Simulation summary

compound, symmetry, system, theory, remark, result
FrCs2I3F6, C2/m, -, r2SCAN, -, volume 27.7 Å³/atom
TlLaNa2I6, R3, under 3 GPa, r2SCAN, -, lattice constant a 7.813 Å; lattice constant c 21.18 Å; density 5.119 g/cm³; mean distance to the nearest neighbour 3.054 Å; shortest distance from Na to its first shell of neighbours 3.006 Å; longest distance from Na to its first shell of neighbours 3.095 Å
CsHO, Cmc21, "+3% (001) biaxial strain, out-of-plane dimension fixed", r2SCAN, without LO-TO splitting, highest zone-center phonon 3670 cm-1
AlZnMg, I4mm, -, HSE12s, "doubtful: the k-mesh, or the interpolation on it, may be too coarse", density of states within about 0.2 eV of the Fermi level 0.306 states/eV per atom; mean Fermi velocity 12.50 10⁵ m/s
GaInSTe, Pm, (001) plane strained biaxially by +2%, PBEsol, -, lowest optical phonon at the zone centre (negative if imaginary) 39.58 cm⁻¹
Al3CuP2Se2, P-4m2, "+2% (001) biaxial strain, out-of-plane dimension fixed", r2SCAN, doubtful, static dielectric constant 9.5
Pt2K4SeS3, C2, -, r²SCAN+SOC, -, electron effective mass 0.68 m_e
In4Ga3P3As4, R3m, +1.5% uniaxial strain along [0001], PBEsol, without LO-TO splitting, highest zone-center phonon 346 cm-1
Rb2YScS4, P-3m1, -, SCAN+rVV10, -, hole mass (harmonic mean over directions) 0.675 m_e
SnMoO4, P213, -, HSE06, -, formation energy -1.74 eV/atom
Pb4S3Se, C2/m, -, r2SCAN, doubtful, electron effective mass 0.17 m_e
InGa2AlAs4, P3m1, -, HSE06, -, computed smallest direct gap 1.066 eV
MoTi2Hf, Immm, same cell size and shape as HfTi2Cr, MACE-MPA-0 (machine-learned potential), without LO-TO splitting, highest zone-center phonon 241 cm-1
GaAl5N5As, Cm, -, PBEsol, -, formation energy -0.98 eV/atom
Hf2PbCaO6, Imm2, (100) plane strained biaxially by +1%, HSE06, -, computed smallest direct gap 4.601 eV
Sr2MgIn3, Cm, -, PBEsol, -, formation energy -0.43 eV/atom
NbPtGa, F-43m, -, RPA@r²SCAN, -, formation energy -0.63 eV/atom
AuSrBa2, P4/mmm, -, r²SCAN+SOC, -, formation energy -0.40 eV/atom
ZnIn2TiO6, R3, -, r²SCANh, -, computed band gap 3.79 eV
Sb2B3P4As, R3m, -, PBEsol, -, formation energy 0.10 eV/atom
Ta2Nb, Fd-3m, same cell size and shape as ZrTa2, r2SCAN, doubtful, electron-phonon coupling constant λ 1.101; electrons' mean free path at 300 K 1.342 nm
GaSc2C, R3m, -, PET-MAD-S 1.6 (machine-learned potential), -, elastic constant C44 33.41 GPa; Poisson's ratio (Hill average) 0.282; longitudinal speed of sound in a polycrystal 5.673 km/s; transverse speed of sound in a polycrystal 3.127 km/s; elastic Debye temperature 402.6 K
Ag2V, Cmcm, -, MACE-MPA-0 (machine-learned potential), not the ground state; without LO-TO splitting, highest zone-center phonon 173 cm-1
In2ZnLaAg, I-4m2, -, PBEsol, -, "resistivity times mean free path, ρλ (along c) 12.91 10⁻¹⁶ Ω m²"
Sr2CdSb2, Cmc21, -, MS0, -, volume 34.1 Å³/atom
Co3Nb, Fmmm, -, LDA, -, density of states within about 0.4 eV of the Fermi level 1.324 states/eV per atom; spin polarisation near the Fermi level -11.28 %; largest spin moment on one atom 0.635 μB
AlCu2Ca, P63/mmc, same cell size and shape as BaCu2Al, r²SCAN+D3(BJ)-ATM, -, computed band gap 0.00 eV
TaZr, P4/nmm, -, HSE03, -, elastic Debye temperature 265.9 K
PtRuTiHfSb2, Cc, -, r2SCAN, -, volume 20.2 Å³/atom
AlSiTe3, C2/m, -, HSE06, -, computed smallest direct gap 1.810 eV
ZrTi4N4, I4/m, (001) plane strained biaxially by -4.5%, MACE-MPA-0 (machine-learned potential), without LO-TO splitting, highest zone-center phonon 686 cm-1
Ag2CuSc, P4mm, -, HSE06, -, density of states within about 0.2 eV of the Fermi level 0.356 states/eV per atom; mean Fermi velocity 6.843 10⁵ m/s